DFT results

RhNiLaSbP in P4/nmm, No. 129 by r²SCAN -> Drude plasma energy ħΩ_p 2.23 eV, root-mean-square Fermi velocity 3.16 ×10⁵ m/s, bulk resistivity × electron mean free path 37.7 ×10⁻¹⁶ Ω m², smallest principal plasma frequency 1.89 eV, ω$_p$,max 2.38 eV, electrical resistivity times electron mean free path (ρ·λ) for transport along the best axis 32.0 ×10⁻¹⁶ Ω m²
MgBaSi$_2$ in Pnma, No. 62 by r²SCAN -> Drude plasma energy ħΩ_p 1.95 eV, root-mean-square Fermi velocity 4.36 ×10⁵ m/s, bulk resistivity × electron mean free path 63.0 ×10⁻¹⁶ Ω m², smallest principal plasma frequency 0.92 eV, ω$_p$,max 3.06 eV, electrical resistivity times electron mean free path (ρ·λ) for transport along the best axis 28.1 ×10⁻¹⁶ Ω m²
Cu$_2$Si in P$\bar{6}$2m, No. 189 by r²SCAN -> Drude plasma energy ħΩ_p 4.98 eV, root-mean-square Fermi velocity 7.17 ×10⁵ m/s, bulk resistivity × electron mean free path 15.5 ×10⁻¹⁶ Ω m², smallest principal plasma frequency 4.87 eV, ω$_p$,max 5.19 eV, electrical resistivity times electron mean free path (ρ·λ) for transport along the best axis 13.5 ×10⁻¹⁶ Ω m²
GaFe$_7$N$_2$ in Fm$\bar{3}$m, No. 225 by r²SCAN -> Drude plasma energy ħΩ_p 3.13 eV, root-mean-square Fermi velocity 2.60 ×10⁵ m/s, bulk resistivity × electron mean free path 15.9 ×10⁻¹⁶ Ω m², spin polarization P of the electric current 22 %
NbZr$_2$Y$_3$N$_6$ in C2/m, No. 12 by r²SCAN -> Drude plasma energy ħΩ_p 4.75 eV, root-mean-square Fermi velocity 5.83 ×10⁵ m/s, bulk resistivity × electron mean free path 13.4 ×10⁻¹⁶ Ω m², smallest principal plasma frequency 4.32 eV, ω$_p$,max 5.09 eV, electrical resistivity times electron mean free path (ρ·λ) for transport along the best axis 12.2 ×10⁻¹⁶ Ω m²
ScTiRh2 in P4/mmm by r²SCAN -> Drude plasma energy ħΩ_p 4.64 eV, root-mean-square Fermi velocity 4.31 ×10⁵ m/s, bulk resistivity × electron mean free path 10.4 ×10⁻¹⁶ Ω m², smallest principal plasma frequency 3.84 eV, ω$_p$,max 5.94 eV, electrical resistivity times electron mean free path (ρ·λ) for transport along the best axis 6.70 ×10⁻¹⁶ Ω m²
Pt$_2$MgLaSi$_2$ in P$\bar{3}$m1, No. 164 by r²SCAN -> Drude plasma energy ħΩ_p 5.15 eV, root-mean-square Fermi velocity 6.50 ×10⁵ m/s, bulk resistivity × electron mean free path 12.7 ×10⁻¹⁶ Ω m², smallest principal plasma frequency 3.36 eV, ω$_p$,max 5.85 eV, electrical resistivity times electron mean free path (ρ·λ) for transport along the best axis 10.4 ×10⁻¹⁶ Ω m²
AcRuIrGe2 in I-4m2 by r²SCAN -> Drude plasma energy ħΩ_p 3.83 eV, root-mean-square Fermi velocity 4.99 ×10⁵ m/s, bulk resistivity × electron mean free path 18.6 ×10⁻¹⁶ Ω m², smallest principal plasma frequency 3.00 eV, ω$_p$,max 5.09 eV, electrical resistivity times electron mean free path (ρ·λ) for transport along the best axis 11.6 ×10⁻¹⁶ Ω m²